- ordered Hf0.5Zr0.5O2 (space group Pc, no. 7), W substituting for Hf, polar orthorhombic phase, Hf and Zr in alternate (001) planes, charge -1, spin 3/2, about C1 symmetry, nucleus: Zr with 7 O at 2.05 to 2.24 Å, 3.41 Å from the atom with the most spin: DD-PBE0 on HSE06 geometries Voronoi spin population of the atom 0.009 electrons
- zinc-blende carborundum, Si vacancy defect complexed with P substituting for Si, 3C polytype, charge -1, spin 1, about Cs symmetry, nucleus: Si with 4 C at 1.83 to 1.91 Å, 1.83 Å from the atom with the most spin, mean of 2 alike: DD-PBE0 on HSE06 geometries Voronoi spin population of the atom 0.010 electrons
- diamond cubic Si (space group Fd-3m), Zn on Si's site next to interstitial Ni, charge 0, spin 1, about C3v symmetry, nucleus: Si with 3 Si at 2.34 to 2.36 Å, 1 Ni at 2.49 Å and 1 Zn at 2.51 Å, 2.49 Å from the atom with the most spin, mean of 3 alike: r2SCAN on HSE06 geometries (remark: the ground state is unsure) Voronoi spin population of the atom 0.152 electrons
- beta-Ga2O3 (space group C2/m), C on O's site next to Ti on Ga's site, charge 0, spin 1/2, on the Ga site with 6 O at a mean 2.00 Å and the O site with 3 Ga at a mean 1.87 Å, about Cs symmetry, nucleus: C with 2 Ga at 1.89 Å and 1 Ti at 1.91 Å, part of the defect and with the most spin: r2SCAN on HSE06 geometries (remark: this charge is never the stable one) Voronoi spin population of the atom 0.695 electrons
- HfO2 (space group Pca21), Ti on Hf's site next to Zr on Hf's site, charge -2, spin 1, about C1 symmetry, nucleus: Zr with 7 O at 2.03 to 2.35 Å, part of the defect, 3.67 Å from the atom with the most spin: PBEsol on HSE06 geometries (remark: the electron may be partly the host's own) Voronoi spin population of the atom 0.032 electrons
- germanium, interstitial H complexed with substitutional Si, at the measured lattice, charge 0, spin 1/2, about C3v symmetry, nucleus: Ge with 4 Ge at 2.43 to 2.45 Å, 6.65 Å from the atom with the most spin, mean of 3 alike: HSE06 hybrid DFT (remark: this charge is never the stable one; probably depends on the cell's size) Voronoi spin population of the atom 0.012 electrons, site-projected net spin of s character (PAW sphere) 0.003 electrons, d-orbital spin population in the atom's PAW sphere 0.001 electrons
- beta-trisilicon tetranitride (space group P6_3/m, no. 176), interstitial Rh, charge 0, spin 1/2, about C1 symmetry, nucleus: Si with 4 N at 1.73 to 1.75 Å, 2.72 Å from the atom with the most spin: PBEsol on HSE06 geometries Voronoi spin population of the atom -0.002 electrons
- cubic yttrium sesquioxide, Zr substituting for Y complexed with Si substituting for Y, charge +1, spin 1/2, on the Y site with 6 O at a mean 2.28 Å and the Y site with 6 O at a mean 2.28 Å, about C1 symmetry, nucleus: Si with 4 O at 1.66 to 1.69 Å, part of the defect, 3.84 Å from the atom with the most spin: DD-PBE0 on HSE06 geometries (remark: this charge is never the stable one) Voronoi spin population of the atom 0.005 electrons
- monoclinic zirconium(IV) oxide, Ti substituting for Zr, charge -1, spin 1/2, about C1 symmetry, nucleus: Ti with 7 O at 2.03 to 2.34 Å, part of the defect and with the most spin: r2SCAN on HSE06 geometries Voronoi spin population of the atom 0.870 electrons
- zinc-blende SiGe (space group F-43m), interstitial F next to interstitial O, an ordered alloy, charge 0, spin 1/2, about Cs symmetry, nucleus: Si with 4 Ge at 2.39 to 2.40 Å, 5.95 Å from the atom with the most spin: r2SCAN on HSE06 geometries (remark: this charge is never the stable one; sensitive to the k-mesh) Voronoi spin population of the atom 0.021 electrons
- MgO (space group Fm-3m), vanadium (V, which isn't a vacancy) on Mg's site, charge 0, spin 3/2, about Oh symmetry, nucleus: V with 6 O at 2.14 Å, part of the defect and with the most spin: PBEsol on HSE06 geometries Voronoi spin population of the atom 2.585 electrons
- gallium monoarsenide, Ga vacancy defect complexed with Te substituting for As, charge -1, spin 1/2, about Cs symmetry, nucleus: Ga with 4 As at 2.44 to 2.49 Å, 5.95 Å from the atom with the most spin, mean of 2 alike: HSE06 hybrid DFT (remark: sensitive to the k-mesh) Voronoi spin population of the atom 0.017 electrons, site-projected net spin of s character (PAW sphere) 0.002 electrons, atomic p spin population ρ_p (PAW sphere) 0.013 electrons, d-orbital spin population in the atom's PAW sphere 0.002 electrons
- rutile SnO2 (space group P42/mnm), Ga on Sn's site next to interstitial H, charge +1, spin 1/2, about C1 symmetry, nucleus: Sn with 6 O at 2.00 to 2.18 Å, 2.18 Å from the atom with the most spin: PBEsol on HSE06 geometries Voronoi spin population of the atom -0.005 electrons
- aluminium nitride, Al vacancy defect complexed with Sc substituting for Al, charge -2, spin 1/2, about C1 symmetry, nucleus: Sc with 5 N at 1.93 to 2.72 Å, part of the defect, 4.36 Å from the atom with the most spin: DD-PBE0 on HSE06 geometries Voronoi spin population of the atom 0.001 electrons
- zircon-type hafnium(IV) silicate, Hf vacancy defect complexed with a Si antisite on the Hf site, charge -1, spin 1/2, about C1 symmetry, nucleus: Hf with 8 O at 2.08 to 2.30 Å, 4.24 Å from the atom with the most spin: HSE06 hybrid DFT Voronoi spin population of the atom 0.000 electrons
- gallium monophosphide, Ga antisite on the P site, charge 0, spin 1, about C3v symmetry, nucleus: Ga with 3 P at 2.33 to 2.36 Å and 1 Ga at 2.50 Å, 2.5 Å from the atom with the most spin, mean of 3 alike: PBEsol on HSE06 geometries (remark: the ground state is unsure) Voronoi spin population of the atom 0.175 electrons
- cubic diamond (carbon), substitutional Pd, charge 0, spin 1, about C3v symmetry, nucleus: C with 3 C at 1.48 to 1.51 Å and 1 Pd at 1.86 Å, 1.86 Å from the atom with the most spin, mean of 3 alike: r2SCAN on HSE06 geometries Voronoi spin population of the atom 0.326 electrons
- h-boron nitride (space group P6_3/mmc, no. 194), Si substituting for B complexed with O substituting for N, at the measured lattice, charge +1, spin 1/2, about Cs symmetry, nucleus: Si with 2 N at 1.68 Å and 1 O at 1.75 Å, part of the defect and with the most spin: DD-PBE0 on HSE06 geometries Voronoi spin population of the atom 0.583 electrons
- alpha-quartz silicon(IV) oxide, P substituting for Si complexed with Hf substituting for Si, charge 0, spin 1/2, about C1 symmetry, nucleus: Si with 4 O at 1.60 to 1.63 Å, 3.14 Å from the atom with the most spin: PBEsol on HSE06 geometries (remark: this charge is never the stable one) Voronoi spin population of the atom 0.011 electrons
- alpha-Al2O3 (space group R-3c), C on O's site next to La on Al's site, charge +1, spin 1/2, about C1 symmetry, nucleus: Al with 4 O at 1.75 to 2.14 Å and 1 C at 1.94 Å, 1.94 Å from the atom with the most spin: HSE06 hybrid DFT (remark: this charge is never the stable one) Voronoi spin population of the atom 0.032 electrons, site-projected net spin of s character (PAW sphere) 0.009 electrons, atomic p spin population ρ_p (PAW sphere) 0.015 electrons, d-orbital spin population in the atom's PAW sphere 0.007 electrons
- wurtzite GaN (space group P63mc), Mn on Ga's site, charge +1, spin 3/2, about Cs symmetry, nucleus: Mn with 4 N at 1.87 to 1.91 Å, part of the defect and with the most spin: HSE06 hybrid DFT Voronoi spin population of the atom 3.109 electrons, site-projected net spin of s character (PAW sphere) 0.022 electrons, atomic p spin population ρ_p (PAW sphere) 0.026 electrons, d-orbital spin population in the atom's PAW sphere 3.010 electrons
- rutile GeO2 (space group P42/mnm), Pt on Ge's site, charge +1, spin 1/2, about D2h symmetry, nucleus: O with 1 Pt at 1.91 Å and 2 Ge at 1.92 Å, 1.91 Å from the atom with the most spin, mean of 2 alike: r2SCAN on HSE06 geometries Voronoi spin population of the atom 0.133 electrons
- hexagonal lanthanum sesquioxide, Hf substituting for La complexed with Hf substituting for La, charge -1, spin 1/2, about C1 symmetry, nucleus: La with 7 O at 2.31 to 2.79 Å, 3.84 Å from the atom with the most spin: DD-PBE0 on HSE06 geometries (remark: this charge is never the stable one; the cell is far too small for this state) Voronoi spin population of the atom 0.005 electrons
- anatase titanium(IV) oxide (space group I4_1/amd, no. 141), N substituting for O complexed with N substituting for O, charge +1, spin 1/2, about Cs symmetry, nucleus: Ti with 5 O at 1.93 to 2.01 Å and 1 N at 2.05 Å, 2.05 Å from the atom with the most spin: HSE06 hybrid DFT (remark: this charge is never the stable one) Voronoi spin population of the atom 0.139 electrons, atomic p spin population ρ_p (PAW sphere) 0.001 electrons, d-orbital spin population in the atom's PAW sphere 0.133 electrons
- zinc-blende InP (space group F-43m), P on In's site next to P on In's site, charge -1, spin 1/2, about C1 symmetry, nucleus: In with 4 P at 2.54 to 2.66 Å, 4.39 Å from the atom with the most spin: HSE06 hybrid DFT (remark: this charge is never the stable one) Voronoi spin population of the atom 0.035 electrons, site-projected net spin of s character (PAW sphere) 0.010 electrons, atomic p spin population ρ_p (PAW sphere) 0.009 electrons, d-orbital spin population in the atom's PAW sphere 0.005 electrons